| Crystal | System | Functional | Remark | In 1s XPS binding energy shift (initial-state approximation) referenced to the mean of all In sites in the defect-free film [eV] | In 1s binding energy shift in the initial-state approximation, relative to the same atom without the defect [eV] |
|---|---|---|---|---|---|
| amorphous In-Ga-Zn-O (In:Ga:Zn = 2:1:3) | In atom (bonded to 5 O and 1 H; to 6 O without the defect; 1.93 Å from the defect) at an O vacancy holding two H (charge 0; as two H on metals; the missing O was bonded to 2 In and 2 Zn; nearest metals In at 2.2 Å, In at 2.2 Å, Zn at 2.4 Å, Zn at 3.1 Å and Zn at 3.1 Å) | r²SCAN | not checked against measurements; a learned potential made the glass; with the core hole its sign may differ | -0.26 | 0.11 |